DFT (r2SCAN) run on orthorhombic IrInS (space group Pmn21) finished: heat of formation = -0.40 eV per atom
r2SCAN+D4 run on tetragonal SrIn2Se4 (space group I422) finished: heat of formation = -1.17 eV per atom
hybrid DFT (HSE06) run on tetragonal CsLiCdTe2 (space group I-4m2) finished: heat of formation = -1.03 eV per atom
hybrid DFT (HSE06) run on cubic CuHf3N4 (space group Pm-3m) (remark: doubtful: it includes the strain energy of another functional's geometry) finished: heat of formation = -1.29 eV per atom
DFT (PBEsol) run on orthorhombic AlB3P2As2 (space group Cmm2) finished: heat of formation = -0.06 eV per atom
PET-OMat-S (machine-learned potential) run on cubic Ge7Si (space group P-43m) finished: heat of formation = 0.01 eV per atom
PET-OMat-S (machine-learned potential) run on monoclinic MgMoSe4 (space group P2/c) finished: heat of formation = -0.45 eV per atom
DFT (PBEsol) run on monoclinic Hg3AsClI2 (space group Pm) finished: heat of formation = -0.35 eV per atom
LAK run on hexagonal LaAgCuGa3 (space group P-6m2) (remark: doubtful: it includes the strain energy of another functional's geometry) finished: heat of formation = -0.36 eV per atom
DFT (PBEsol) run on rhombohedral Sn3GeSi6 (space group R3m) finished: heat of formation = 0.14 eV per atom
r2SCAN-L run on tetragonal CsScO2 (space group P4/nmm) finished: heat of formation = -2.83 eV per atom
hybrid DFT (HSE06) run on tetragonal Ta5Fe (space group P4/mmm) finished: heat of formation = 0.03 eV per atom
DFT (r2SCAN) run on monoclinic La6As2SbP3 (space group C2/m) finished: heat of formation = -1.76 eV per atom
r2SCAN+rVV10 run on hexagonal ZrCdCu (space group P-6m2) finished: heat of formation = -0.08 eV per atom
hybrid DFT (HSE06) run on monoclinic Zr2HfNbSe8 (space group C2/m) (remark: doubtful: it includes the strain energy of another functional's geometry) finished: heat of formation = -1.34 eV per atom
DFT (r2SCAN) run on Zn5S2Se3 (space group R3m) finished: heat of formation = -0.90 eV per atom